Simulation summary

ωB97X-D3(BJ) predicts that gaseous RuCl3(OH) (name: trichloro(hydroxo)ruthenium) has a shortest central atom–ligand distance d(Ru–Cl) of 2.166 angstrom, a maximum Ru–Cl distance (central atom to ligand) of 2.215 angstrom, a Ru–O separation of 1.804 angstrom, a smallest Cl–Ru–Cl bond angle of 99 deg, a widest Cl–Ru–Cl angle of 119 deg and a smallest Cl–Ru–O bond angle of 95 deg.